{"formula": "zinc-blende GaAs", "sg": "F-43m, cubic", "case": "Si-vacancy pair (SiAs–VGa), charge -1, spin 1/2, about Cs symmetry, nucleus: As with 4 Ga at 2.45 to 2.47 Å, 3.99 Å from the atom with the most spin, mean of 2 alike", "xc": "r2SCAN on HSE06 geometries", "remark": "this charge is never the stable one; the isotropic part lacks core polarization; in a test radical the isotropic part was over 25% off the all-electron value", "isotropic part of the ⁷⁵As hyperfine interaction [MHz]": 42.9, "⁷⁵As dipolar hyperfine coupling A_dip (A∥ = A_iso + 2A_dip) [MHz]": 17.3}